| crystal | space group | case | method | remark | surface energy [J/m2] |
|---|---|---|---|---|---|
| (110) zincblende InSb surface | F-43m, No. 216 | 13.8 Å thin film | LAK | doubtful: it includes the strain energy of another functional's geometry | 0.43 |